First-principles data

With MACE-MPA-0 (machine-learned potential), we obtain for LuHf2NbO8 (Cmm2) (remark: without LO-TO splitting) a highest-frequency Γ mode without LO–TO splitting of 759 cm⁻¹.